Simulation summary

PBEsol on HSE06 geometries predicts that a C_Al-N_O pair in sapphire (Al2O3) (charge -1, spin 1/2, about C1 symmetry, nucleus: Al with 6 O at 1.75 to 2.13 Å, 3.12 Å from the atom with the most spin) (remark: this charge is never the stable one; the isotropic part lacks core polarization) has an isotropic ²⁷Al hyperfine coupling a of 26.5 MHz and an axial ²⁷Al hyperfine coupling b (A∥ = a + 2b) of 1.59 MHz.